Calculated properties

We ran phonons alone in r2SCAN, at 300 K on Sc3Ga4O10 (space group R-3m) (spin-orbit: if heavy) and found that its intrinsic (phonon-limited) resistivity ρe-ph at T = 300 K (r²SCAN plus SOC correction, if any) is 85.15 uOhm cm and its electron λ_mfp (300 K, r2SCAN, any SOC correction applied) is 6.4 nm.
When Th5Sn3B (space group P63/mcm) (spin-orbit: if heavy) is calculated with the Boltzmann equation for a metal (on r2SCAN's electron-phonon coupling, with PBEsol's spin-orbit correction), the intrinsic (phonon-limited) resistivity ρe-ph at T = 300 K (r²SCAN plus SOC correction, if any) is 119.35 uOhm cm, the phonon-limited resistivity at 300 K along the most conductive direction (r2SCAN, with any spin-orbit correction) is 54.39 uOhm cm, the resistivity along the most resistive direction divided by that along the least resistive (r²SCAN, any spin-orbit correction included) is 5.45, the electron λ_mfp (300 K, r2SCAN, any SOC correction applied) is 2.7 nm, the τ_Drude (300 K, r2SCAN, SOC-corrected where applicable) is 8.5 fs and the r2SCAN square-wire resistivity ρ (w = 8 nm, T = 300 K, any SOC correction included) is 60.5 uOhm cm.
When TiAl3-type TaNi3 (spin-orbit: if heavy) is calculated with the Boltzmann equation for a metal (on r2SCAN's electron-phonon coupling, with PBEsol's spin-orbit correction), the intrinsic (phonon-limited) resistivity ρe-ph at T = 300 K (r²SCAN plus SOC correction, if any) is 9.87 uOhm cm, the phonon-limited resistivity at 300 K along the most conductive direction (r2SCAN, with any spin-orbit correction) is 9.05 uOhm cm, the resistivity along the most resistive direction divided by that along the least resistive (r²SCAN, any spin-orbit correction included) is 1.33, the electron λ_mfp (300 K, r2SCAN, any SOC correction applied) is 14.3 nm, the τ_Drude (300 K, r2SCAN, SOC-corrected where applicable) is 26.8 fs and the r2SCAN square-wire resistivity ρ (w = 8 nm, T = 300 K, any SOC correction included) is 19.8 uOhm cm.
When In4AsSe (space group P-3m1) (spin-orbit: if heavy) is calculated with phonons alone in r2SCAN, at 300 K, the intrinsic (phonon-limited) resistivity ρe-ph at T = 300 K (r²SCAN plus SOC correction, if any) is 26.60 uOhm cm and the electron λ_mfp (300 K, r2SCAN, any SOC correction applied) is 8.7 nm.
We ran the Boltzmann equation for a metal (on r2SCAN's electron-phonon coupling, with PBEsol's spin-orbit correction) on Pt4TeSe3 (space group R3m) (spin-orbit: if heavy) and found that its intrinsic (phonon-limited) resistivity ρe-ph at T = 300 K (r²SCAN plus SOC correction, if any) is 22.65 uOhm cm, its e-ph-limited resistivity at 300 K, minimised over current direction is 17.33 uOhm cm, its electrical resistivity anisotropy ratio (max/min) is 3.39, its electron λ_mfp (300 K, r2SCAN, any SOC correction applied) is 6.0 nm, its τ_Drude (300 K, r2SCAN, SOC-corrected where applicable) is 9.3 fs and its r2SCAN square-wire resistivity ρ (w = 8 nm, T = 300 K, any SOC correction included) is 28.3 uOhm cm.
When Zr5Al2SiN (space group C2/m) (spin-orbit: if heavy) is calculated with phonons alone in r2SCAN, at 300 K, the intrinsic (phonon-limited) resistivity ρe-ph at T = 300 K (r²SCAN plus SOC correction, if any) is 148.96 uOhm cm and the electron λ_mfp (300 K, r2SCAN, any SOC correction applied) is 2.0 nm.
We ran the Boltzmann equation for a metal (on r2SCAN's electron-phonon coupling, with PBEsol's spin-orbit correction) on Rh2Te (space group I4/mmm) (spin-orbit: if heavy) and found that its intrinsic (phonon-limited) resistivity ρe-ph at T = 300 K (r²SCAN plus SOC correction, if any) is 12.84 uOhm cm, its phonon-limited resistivity at 300 K along the most conductive direction (r2SCAN, with any spin-orbit correction) is 11.59 uOhm cm, its resistivity along the most resistive direction divided by that along the least resistive (r²SCAN, any spin-orbit correction included) is 1.17, its electron λ_mfp (300 K, r2SCAN, any SOC correction applied) is 18.6 nm, its τ_Drude(300 K) is 17.3 fs and its r2SCAN square-wire resistivity ρ (w = 8 nm, T = 300 K, any SOC correction included) is 31.3 uOhm cm.
When CoNi2Si6 (space group Immm) (spin-orbit: if heavy) is calculated with phonons alone in r2SCAN, at 300 K, the intrinsic (phonon-limited) resistivity ρe-ph at T = 300 K (r²SCAN plus SOC correction, if any) is 5.90 uOhm cm and the electron λ_mfp (300 K, r2SCAN, any SOC correction applied) is 33.1 nm.
We ran the Boltzmann equation for a metal (on r2SCAN's electron-phonon coupling, with PBEsol's spin-orbit correction) on Lu4SiAsSe2 (space group I-4m2) (spin-orbit: if heavy) and found that its intrinsic (phonon-limited) resistivity ρe-ph at T = 300 K (r²SCAN plus SOC correction, if any) is 18.21 uOhm cm, its phonon-limited resistivity at 300 K along the most conductive direction (r2SCAN, with any spin-orbit correction) is 16.81 uOhm cm, its resistivity along the most resistive direction divided by that along the least resistive (r²SCAN, any spin-orbit correction included) is 1.30, its electron λ_mfp (300 K, r2SCAN, any SOC correction applied) is 14.7 nm, its τ_Drude (300 K, r2SCAN, SOC-corrected where applicable) is 18.4 fs and its r2SCAN square-wire resistivity ρ (w = 8 nm, T = 300 K, any SOC correction included) is 34.1 uOhm cm.
We ran the Boltzmann equation for a metal (on r2SCAN's electron-phonon coupling, with PBEsol's spin-orbit correction) on La2ZnSb4 (space group P-4m2) (spin-orbit: if heavy) and found that its intrinsic (phonon-limited) resistivity ρe-ph at T = 300 K (r²SCAN plus SOC correction, if any) is 43.38 uOhm cm, its phonon-limited resistivity at 300 K along the most conductive direction (r2SCAN, with any spin-orbit correction) is 31.22 uOhm cm, its resistivity along the most resistive direction divided by that along the least resistive (r²SCAN, any spin-orbit correction included) is 6.28, its electron λ_mfp (300 K, r2SCAN, any SOC correction applied) is 5.5 nm, its τ_Drude (300 K, r2SCAN, SOC-corrected where applicable) is 6.2 fs and its r2SCAN square-wire resistivity ρ (w = 8 nm, T = 300 K, any SOC correction included) is 54.2 uOhm cm.
When H-phase Ti2AlC (spin-orbit: if heavy) is calculated with phonons alone in r2SCAN, at 300 K, the intrinsic (phonon-limited) resistivity ρe-ph at T = 300 K (r²SCAN plus SOC correction, if any) is 11.24 uOhm cm and the electron λ_mfp (300 K, r2SCAN, any SOC correction applied) is 15.6 nm.
We ran phonons alone in r2SCAN, at 300 K on AlB2-type yttrium diboride (spin-orbit: if heavy) and found that its intrinsic (phonon-limited) resistivity ρe-ph at T = 300 K (r²SCAN plus SOC correction, if any) is 14.57 uOhm cm and its electron λ_mfp (300 K, r2SCAN, any SOC correction applied) is 9.7 nm.
When Rh2Sb (space group Fm-3m) (spin-orbit: if heavy) is calculated with the Boltzmann equation for a metal (on r2SCAN's electron-phonon coupling, with PBEsol's spin-orbit correction), the intrinsic (phonon-limited) resistivity ρe-ph at T = 300 K (r²SCAN plus SOC correction, if any) is 5.47 uOhm cm, the phonon-limited resistivity at 300 K along the most conductive direction (r2SCAN, with any spin-orbit correction) is 5.47 uOhm cm, the resistivity along the most resistive direction divided by that along the least resistive (r²SCAN, any spin-orbit correction included) is 1.00, the electron λ_mfp (300 K, r2SCAN, any SOC correction applied) is 21.5 nm, the τ_Drude(300 K) is 26.9 fs and the r2SCAN square-wire resistivity ρ (w = 8 nm, T = 300 K, any SOC correction included) is 20.9 uOhm cm.
When Hf2ZnGe2As2 (space group P-4m2) (spin-orbit: if heavy) is calculated with the Boltzmann equation for a metal (on r2SCAN's electron-phonon coupling, with PBEsol's spin-orbit correction), the intrinsic (phonon-limited) resistivity ρe-ph at T = 300 K (r²SCAN plus SOC correction, if any) is 22.95 uOhm cm, the phonon-limited resistivity at 300 K along the most conductive direction (r2SCAN, with any spin-orbit correction) is 16.51 uOhm cm, the resistivity along the most resistive direction divided by that along the least resistive (r²SCAN, any spin-orbit correction included) is 6.32, the electron λ_mfp (300 K, r2SCAN, any SOC correction applied) is 15.9 nm, the τ_Drude(300 K) is 20.2 fs and the r2SCAN square-wire resistivity ρ (w = 8 nm, T = 300 K, any SOC correction included) is 51.3 uOhm cm.
When ScHfAu4 (space group C2/m) (spin-orbit: if heavy) is calculated with the Boltzmann equation for a metal (on r2SCAN's electron-phonon coupling, with PBEsol's spin-orbit correction), the intrinsic (phonon-limited) resistivity ρe-ph at T = 300 K (r²SCAN plus SOC correction, if any) is 23.46 uOhm cm, the phonon-limited resistivity at 300 K along the most conductive direction (r2SCAN, with any spin-orbit correction) is 12.57 uOhm cm, the resistivity along the most resistive direction divided by that along the least resistive (r²SCAN, any spin-orbit correction included) is 11.53, the electron λ_mfp (300 K, r2SCAN, any SOC correction applied) is 13.8 nm, the τ_Drude (300 K, r2SCAN, SOC-corrected where applicable) is 22.2 fs and the r2SCAN square-wire resistivity ρ (w = 8 nm, T = 300 K, any SOC correction included) is 24.2 uOhm cm.
We ran phonons alone in r2SCAN, at 300 K on Sc2TcAg (space group P4/mmm) (spin-orbit: if heavy) and found that its intrinsic (phonon-limited) resistivity ρe-ph at T = 300 K (r²SCAN plus SOC correction, if any) is 16.47 uOhm cm and its electron λ_mfp (300 K, r2SCAN, any SOC correction applied) is 10.0 nm.
When KBeZn12 (space group Fm-3c) (spin-orbit: if heavy) is calculated with phonons alone in r2SCAN, at 300 K, the intrinsic (phonon-limited) resistivity ρe-ph at T = 300 K (r²SCAN plus SOC correction, if any) is 14.67 uOhm cm and the electron λ_mfp (300 K, r2SCAN, any SOC correction applied) is 21.8 nm.
When Sc4N3 (space group C2/c) (spin-orbit: if heavy) is calculated with phonons alone in r2SCAN, at 300 K, the intrinsic (phonon-limited) resistivity ρe-ph at T = 300 K (r²SCAN plus SOC correction, if any) is 28.17 uOhm cm and the electron λ_mfp (300 K, r2SCAN, any SOC correction applied) is 8.1 nm.
When In3Se4 (space group R-3m) (spin-orbit: if heavy) is calculated with phonons alone in r2SCAN, at 300 K, the intrinsic (phonon-limited) resistivity ρe-ph at T = 300 K (r²SCAN plus SOC correction, if any) is 98.75 uOhm cm and the electron λ_mfp (300 K, r2SCAN, any SOC correction applied) is 5.1 nm.
When Hf3TiRu4 (space group Im-3m) (spin-orbit: if heavy) is calculated with the Boltzmann equation for a metal (on r2SCAN's electron-phonon coupling, with PBEsol's spin-orbit correction), the intrinsic (phonon-limited) resistivity ρe-ph at T = 300 K (r²SCAN plus SOC correction, if any) is 6.41 uOhm cm, the phonon-limited resistivity at 300 K along the most conductive direction (r2SCAN, with any spin-orbit correction) is 6.41 uOhm cm, the resistivity along the most resistive direction divided by that along the least resistive (r²SCAN, any spin-orbit correction included) is 1.00, the electron λ_mfp (300 K, r2SCAN, any SOC correction applied) is 39.7 nm, the τ_Drude(300 K) is 44.1 fs and the r2SCAN square-wire resistivity ρ (w = 8 nm, T = 300 K, any SOC correction included) is 36.6 uOhm cm.
We ran the Boltzmann equation for a metal (on r2SCAN's electron-phonon coupling, with PBEsol's spin-orbit correction) on CsHf3Bi5 (space group P6/mmm) (spin-orbit: if heavy) and found that its intrinsic (phonon-limited) resistivity ρe-ph at T = 300 K (r²SCAN plus SOC correction, if any) is 63.93 uOhm cm, its e-ph-limited resistivity at 300 K, minimised over current direction is 43.04 uOhm cm, its electrical resistivity anisotropy ratio (max/min) is 50.55, its electron λ_mfp (300 K, r2SCAN, any SOC correction applied) is 3.8 nm, its τ_Drude (300 K, r2SCAN, SOC-corrected where applicable) is 6.6 fs and its r2SCAN square-wire resistivity ρ (w = 8 nm, T = 300 K, any SOC correction included) is 52.4 uOhm cm.
When ScSiB (space group P-6m2) (spin-orbit: if heavy) is calculated with phonons alone in r2SCAN, at 300 K, the intrinsic (phonon-limited) resistivity ρe-ph at T = 300 K (r²SCAN plus SOC correction, if any) is 20.13 uOhm cm and the electron λ_mfp (300 K, r2SCAN, any SOC correction applied) is 19.0 nm.
We ran phonons alone in r2SCAN, at 300 K on Mg2Al2B6O (space group R-3m) (spin-orbit: if heavy) and found that its intrinsic (phonon-limited) resistivity ρe-ph at T = 300 K (r²SCAN plus SOC correction, if any) is 3.89 uOhm cm and its electron λ_mfp (300 K, r2SCAN, any SOC correction applied) is 70.4 nm.
When La2YC2 (space group P-3m1) (spin-orbit: if heavy) is calculated with phonons alone in r2SCAN, at 300 K, the intrinsic (phonon-limited) resistivity ρe-ph at T = 300 K (r²SCAN plus SOC correction, if any) is 54.90 uOhm cm and the electron λ_mfp (300 K, r2SCAN, any SOC correction applied) is 6.9 nm.
When HfN (hafnium nitride) (space group P63/mmc) (spin-orbit: if heavy) is calculated with the Boltzmann equation for a metal (on r2SCAN's electron-phonon coupling, with PBEsol's spin-orbit correction), the intrinsic (phonon-limited) resistivity ρe-ph at T = 300 K (r²SCAN plus SOC correction, if any) is 32.64 uOhm cm, the e-ph-limited resistivity at 300 K, minimised over current direction is 20.51 uOhm cm, the electrical resistivity anisotropy ratio (max/min) is 2.26, the electron λ_mfp (300 K, r2SCAN, any SOC correction applied) is 15.3 nm, the τ_Drude (300 K, r2SCAN, SOC-corrected where applicable) is 24.2 fs and the r2SCAN square-wire resistivity ρ (w = 8 nm, T = 300 K, any SOC correction included) is 39.4 uOhm cm.
We ran the Boltzmann equation for a metal (on r2SCAN's electron-phonon coupling, with PBEsol's spin-orbit correction) on Pd4Au4Sb (space group I4/mmm) (spin-orbit: if heavy) and found that its intrinsic (phonon-limited) resistivity ρe-ph at T = 300 K (r²SCAN plus SOC correction, if any) is 18.07 uOhm cm, its phonon-limited resistivity at 300 K along the most conductive direction (r2SCAN, with any spin-orbit correction) is 14.02 uOhm cm, its resistivity along the most resistive direction divided by that along the least resistive (r²SCAN, any spin-orbit correction included) is 1.51, its electron λ_mfp (300 K, r2SCAN, any SOC correction applied) is 11.2 nm, its τ_Drude (300 K, r2SCAN, SOC-corrected where applicable) is 16.2 fs and its r2SCAN square-wire resistivity ρ (w = 8 nm, T = 300 K, any SOC correction included) is 29.4 uOhm cm.
When HfTiAlN (space group P63mc) (spin-orbit: if heavy) is calculated with the Boltzmann equation for a metal (on r2SCAN's electron-phonon coupling, with PBEsol's spin-orbit correction), the intrinsic (phonon-limited) resistivity ρe-ph at T = 300 K (r²SCAN plus SOC correction, if any) is 20.99 uOhm cm, the phonon-limited resistivity at 300 K along the most conductive direction (r2SCAN, with any spin-orbit correction) is 18.49 uOhm cm, the resistivity along the most resistive direction divided by that along the least resistive (r²SCAN, any spin-orbit correction included) is 1.56, the electron λ_mfp (300 K, r2SCAN, any SOC correction applied) is 7.7 nm, the τ_Drude (300 K, r2SCAN, SOC-corrected where applicable) is 15.2 fs and the r2SCAN square-wire resistivity ρ (w = 8 nm, T = 300 K, any SOC correction included) is 32.2 uOhm cm.
When Pd7Zn3 (space group P4/mmm) (spin-orbit: if heavy) is calculated with phonons alone in r2SCAN, at 300 K, the intrinsic (phonon-limited) resistivity ρe-ph at T = 300 K (r²SCAN plus SOC correction, if any) is 3.52 uOhm cm and the electron λ_mfp (300 K, r2SCAN, any SOC correction applied) is 31.9 nm.
When Mo2NiP3 (space group P63/mmc) (spin-orbit: if heavy) is calculated with phonons alone in r2SCAN, at 300 K, the intrinsic (phonon-limited) resistivity ρe-ph at T = 300 K (r²SCAN plus SOC correction, if any) is 21.64 uOhm cm and the electron λ_mfp (300 K, r2SCAN, any SOC correction applied) is 10.8 nm.
When TaVC (space group P3m1) (spin-orbit: if heavy) is calculated with the Boltzmann equation for a metal (on r2SCAN's electron-phonon coupling, with PBEsol's spin-orbit correction), the intrinsic (phonon-limited) resistivity ρe-ph at T = 300 K (r²SCAN plus SOC correction, if any) is 27.98 uOhm cm, the phonon-limited resistivity at 300 K along the most conductive direction (r2SCAN, with any spin-orbit correction) is 24.26 uOhm cm, the resistivity along the most resistive direction divided by that along the least resistive (r²SCAN, any spin-orbit correction included) is 1.25, the electron λ_mfp (300 K, r2SCAN, any SOC correction applied) is 11.1 nm, the τ_Drude(300 K) is 25.4 fs and the r2SCAN square-wire resistivity ρ (w = 8 nm, T = 300 K, any SOC correction included) is 52.8 uOhm cm.
When Sc4AlB6 (space group Cmmm) (spin-orbit: if heavy) is calculated with phonons alone in r2SCAN, at 300 K, the intrinsic (phonon-limited) resistivity ρe-ph at T = 300 K (r²SCAN plus SOC correction, if any) is 22.44 uOhm cm and the electron λ_mfp (300 K, r2SCAN, any SOC correction applied) is 8.6 nm.
When Ti2FeRu (space group Fm-3m) (spin-orbit: if heavy) is calculated with phonons alone in r2SCAN, at 300 K, the intrinsic (phonon-limited) resistivity ρe-ph at T = 300 K (r²SCAN plus SOC correction, if any) is 6.42 uOhm cm and the electron λ_mfp (300 K, r2SCAN, any SOC correction applied) is 34.4 nm.